Computed values

As_S-doped HfS2 (P-3m1) at 5.56% site fraction, 1.7×10²¹ As/cm³ (bulk layered crystal, periodic array of neutral dopants, at the undoped r2SCAN+rVV10 lattice, no spin-orbit coupling) was studied in LAK on r²SCAN+rVV10 geometries (remark: not checked against measurements; its carriers are neither clearly free nor bound), where its shift of the conduction band edge on doping (aligned at the host's cores) equals 0.032 eV, its spectral weight kept by the conduction band edge equals 98 %, its share of the conduction band edge on As equals 1.6 % and its spin splitting of the conduction band edge (minority minus majority) equals 0.033 eV. Si:Cd (Fd-3m, [Cd] = 7.7×10²⁰ cm⁻³, 1.56% of Si sites) (periodic array of neutral dopants, at the undoped r2SCAN lattice, no spin-orbit coupling) was studied in LAK on r²SCAN geometries (remark: not checked against measurements; its carriers are neither clearly free nor bound), where its shift of the conduction band edge on doping (aligned at the host's cores) equals 0.071 eV, its spectral weight kept by the conduction band edge equals 97 %, its share of the conduction band edge on Cd equals 1.4 % and its spin splitting of the conduction band edge (minority minus majority) equals 0.017 eV. Within r2SCAN, Si3Ge:Cd (P-4m2, [Cd] = 7.5×10²⁰ cm⁻³, 6.25% of Ge sites) (ordered alloy, periodic array of neutral dopants, at the undoped r2SCAN lattice, no spin-orbit coupling) (remark: not checked against measurements; its carriers are neither clearly free nor bound) is found to have a shift of the conduction band edge on doping (aligned at the host's cores) of 0.097 eV, a spectral weight kept by the conduction band edge of 95 % and a share of the conduction band edge on Cd of 2.7 %. Within HSE06 on r²SCAN geometries, zinc-blende SiC (3C, F-43m) with 6.25% Zn substitution on the C sublattice (3.0×10²¹ dopants/cm³) (periodic array of neutral dopants, at the undoped r2SCAN lattice, no spin-orbit coupling) (remark: not checked against measurements) is found to have a shift of the conduction band edge on doping (aligned at the host's cores) of 0.150 eV, a spectral weight kept by the conduction band edge of 91 %, a share of the conduction band edge on Zn of 6.5 % and a spin splitting of the conduction band edge (minority minus majority) of 0.080 eV.